beta-Ge2Mo in I4/mmm, tetragonal, -2.4% uniaxial strain along [100]
functional: DFT-PBEsol
density of states within about 0.2 eV of the Fermi energy: 0.263 states/eV per atom
average v_F: 4.114 10⁵ m/s
E(ε) − E(0): 7.862 meV atom⁻¹
uniaxial stress (tension positive): -7.043 GPa

Au6GaHf3Zn2 in Immm, orthorhombic
functional: HSEsol
computed band-gap energy: 0.00 eV

marcasite-type FeSe2 in Pnnm, orthorhombic, +3% biaxial strain in the (010) plane, other dimensions held
functional: r2SCANh
computed band-gap energy: 1.50 eV
experimental value: unstrained FeSe2 (Pnnm): band gap 0.9 eV

CsNbRb2Se3Te in Cm, monoclinic, +3% uniaxial strain along [010]
functional: HISS
mean atomic volume: 40.5 Å3/atom